Calculated properties

Within SevenNet-l3i5 (machine-learned potential), O$_6$RuSr$_2$Ti in P4/mbm ((001)-plane biaxial strain: +1%) is found to have a strain energy per atom of 2.045 meV atom⁻¹ and a mean biaxial stress (tension positive) of 2.645 GPa.

TaW$_7$ in C2/m ((001)-plane biaxial strain: -0.75%) was studied in EAM (force field), where its strain energy per atom equals 3.027 meV atom⁻¹ and its mean biaxial stress (tension positive) equals -4.061 GPa.

Within EAM (force field), Co$_6$TaTi in P4/mmm ([100] axis strained uniaxially by -2%) is found to have a strain energy per atom of 1.595 meV atom⁻¹ and a uniaxial stress (tension positive) of -1.986 GPa.

Within LDA, BiSbSe3 in R3m (-1.5% uniaxial strain along [11-20], other dimensions held) is found to have a strain energy per atom of 1.965 meV atom⁻¹ and a uniaxial stress (tension positive) of -1.594 GPa.

Within PBEsol, Sn5Ge6Si3 in R3m (-1.5% biaxial strain in the (0001) plane, other dimensions held) is found to have a strain energy per atom of 6.063 meV atom⁻¹ and a mean biaxial stress (tension positive) of -2.426 GPa.

Within PET-OMat-S (machine-learned potential), β-Ge$_3$N$_4$ in P6$_3$/m ((0001)-plane biaxial strain: +2%) is found to have a strain energy per atom of 11.98 meV atom⁻¹ and a mean biaxial stress (tension positive) of 7.339 GPa.

MoS$_3$Se$_5$W$_3$ in P3m1 ((0001)-plane biaxial strain: -2.4%) was studied in CHGNet 0.3.0+D3(BJ) (machine-learned potential), where its strain energy per atom equals 13.52 meV atom⁻¹ and its mean biaxial stress (tension positive) equals -4.880 GPa.

MoS$_6$W$_2$ in P3m1 ((0001)-plane biaxial strain: +1.5%) was studied in r2SCAN+D3(BJ), where its strain energy per atom equals 7.445 meV atom⁻¹ and its mean biaxial stress (tension positive) equals 4.342 GPa.

Within PET-OMAD-S (machine-learned potential), N$_5$NbTi$_4$ in C2/m ([100] axis strained uniaxially by +2%) is found to have a strain energy per atom of 3.473 meV atom⁻¹ and a uniaxial stress (tension positive) of 5.725 GPa.

Within PBE, B3Al2Sb5 in I-4m2 (-0.5% biaxial strain in the (001) plane) is found to have a strain energy per atom of 0.481 meV atom⁻¹ and a mean biaxial stress (tension positive) of -0.669 GPa.

Within PBE, O$_3$Y$_2$ in R$\bar{3}$c ((0001)-plane biaxial strain: +0.75%) is found to have a strain energy per atom of 1.389 meV atom⁻¹ and a mean biaxial stress (tension positive) of 2.153 GPa.

SnSi5Ge6 in Cm (+2.4% uniaxial strain along [100]) was studied in PBE, where its strain energy per atom equals 5.405 meV atom⁻¹ and its uniaxial stress (tension positive) equals 3.144 GPa.